r2SCAN predicts that a free-standing 1.53 nm thick (111) film of Al2Sc (Fd-3m) (13 atomic layers, both faces Al-terminated and cut 1.64 Å above the next Sc layer) (remark: not checked against measurements) has a per-atom excess energy E_exc vs. bulk (0 K, extra atoms vs. Al metal) of 0.144 eV per atom and a surface energy per nominal area at 0 K (excess atoms referenced to Al metal) of 0.98 J/m2.

one-shot HSE06 on r2SCAN+rVV10 orbitals and geometries gives a freestanding (001)-oriented antipolar Pbca ZrO2 thin film with a thickness of 6 cation layers (orientation indexed to a 10.1 × 5.3 × 5.1 Å cell, clean slab, 1 substitutional La at Zr sites with 1 interstitial H in each 53 Å² lateral cell, dopants in cation layer 1 from the surface) (remark: not checked against measurements; includes a lasting rearrangement of the host; the k-mesh can miss a band edge) an ionisation energy at the face closer to the dopants of 7.37 eV, an ionisation energy of the far face of 7.75 eV, an E_vac − E_CBM at the surface near the dopants of 2.29 eV, an electron affinity Eea of the film face away from the dopants of 2.67 eV and a computed Eg (counting any surface states) of 5.08 eV.

HSE06 predicts that a Ca substitutional on Cd in cubic cadmium telluride (using elemental reference phases for the atomic chemical potentials) (remark: not checked against measurements) has a defect formation energy E^f for a mid-gap Fermi level of -1.66 eV, a lowest-formation-energy charge state at midgap of 0.00 e and a formation energy at the VBM for charge state 0 of -1.66 eV.

RPBE on rescaled r2SCAN geometries predicts that an unsupported Ø 0.6 nm nanowire with [2-1-10] axial orientation, made of Al3Ir (P63/mmc) (8-atom Al6Ir2 repeat unit) has a g(EF), electronic density of states per atom at the Fermi level of 0.322 states/(eV atom).

r2SCAN predicts that a pair made of substitutional Pt and substitutional B in diamond cubic silicon (Fd-3m) (total magnetic moment 0 μB for q = +1 and 1 μB for q = 0) (remark: such energies were too low in their lab check) has a vertical emission energy for radiative electron capture at charge state +1 of 0.55 eV, an E_abs for electron photoemission to the conduction band from q = 0 (vertical) of 0.68 eV, a vertical optical emission energy, defect to valence band, charge 0 before capture of 0.09 eV and a vertical photoionization energy for hole emission from charge state +1 of 0.22 eV.

HISS predicts that a Si dangling bond (backed by three N) after F addition, near the interface of Si3N4 on the polar faces of Al0.25Ga0.75N (Al0.25Ga0.75N(000-1)/a-Si3N4, N face, interface 2, distance 1.0 Å into a-Si3N4) (remark: one site in one model; the site was built around H, so may be tight; a lower structure may be missing; not checked against measurements) has a dissociation energy for release of a free F atom, defect charge q = 0 in both initial and final states of 6.77 eV, a binding energy with respect to free atomic fluorine (positive if favorable) for a Fermi level at the Al0.25Ga0.75N valence band edge of 4.88 eV, a binding energy relative to an isolated F atom with the Fermi level at midgap of Al0.25Ga0.75N (positive = bound) of 5.49 eV and a binding energy with respect to free atomic fluorine for a Fermi level at the Al0.25Ga0.75N conduction-band edge (positive means favourable) of 6.19 eV.

r2SCAN + harmonic transition-state theory predicts that S diffusing interstitially in tantalum (Ta) (P42/mnm) (along [001], the fastest diffusion direction, p(H2S) = p(H2) = 1 bar, assuming a dilute solution and no compound formation) (remark: not checked against measurements; beyond the dilute limit, so only a formal value) has a base-10 logarithm of the permeability in atoms per meter per second at 100 °C of 10.8, a base-10 logarithm of the permeability in atoms per meter per second at 400 °C of 14.5 and a base-10 logarithm of the permeability in atoms per meter per second at 800 °C of 16.3.

RPBE//rev-vdW-DF2 gives the reaction SiH3CH3* → SiH2CH3* + H* on Ru/Si-terminated CsCl-type RuSi(110) precovered with 13.4 O per nm² (0.97 nm² cell) (remark: the layer has a lower arrangement that the search missed; the surface itself rearranges; counts from the reactant's rearranged layer; the top may be too high, as its layer is in a higher form than the reactant's; may include a further rebuilding of the surface; the barrier may be too low, as DFT didn't follow the whole path; it binds differently on the clean surface) a transition-state energy relative to that on the clean surface, both referenced to the gas phase of 2.63 eV.

r2SCAN gives tungsten at the Σ7 (321)[-111] symmetric tilt grain boundary in fcc iridium (A = 0.83 nm² per solute) (remark: not checked against measurements) a segregation energy to the free surface, referenced to a substitutional solute in bulk Ir, most favourable site on either fracture surface (negative favours segregation) of -0.27 eV.

rev-vdW-DF2 predicts that the Al(CH3) adlayer on the Al-terminated Ni2Al3(10-11) surface (1.21 nm² surface supercell) (remark: at best metastable in rev-vdW-DF2; a forced packing, past saturation) has a surface work function at 11.6 adsorbates/nm² of 3.98 eV.

r2SCAN gives substitutional N on the Si sublattice with added H, close to the interface of SiO2 on Si(001) (model 3) (in the silicon, 7.3 Å away from interface 1) (remark: one site in one model; one charge is only metastable; the passivant doesn't stay bonded at the defect; the same calculation in HSE06 missed its lab check) a +1/0 trap level above the silicon valence band edge of -0.56 eV.

DD-r2SCAN predicts that interstitial Ga in zinc-blende GaP (F-43m) (net spin 1 μB at charge 0 and 0 μB at charge -1) (remark: one charge is never the lowest (negative U)) has a ΔQ in the one-dimensional configuration coordinate diagram (0/-1) of 3.43 amu^½ Å and a maximum displacement of any atom between the q = 0 and q = -1 geometries of 0.33 angstrom.